First-principles data

Y,Si-codoped t-HfO₂ (P42/nmc) with 6.25% Y and 3.12% Si on the cation sublattice and 1.56% of O sites vacant for charge compensation (fully relaxed Hf₂₉Y₂SiO₆₃ supercell, one special quasi-random structure) was studied in HSE06 on r2SCAN+rVV10 geometries (remark: not checked against measurements), where its calculated band gap (counting any defect levels) equals 6.08 eV.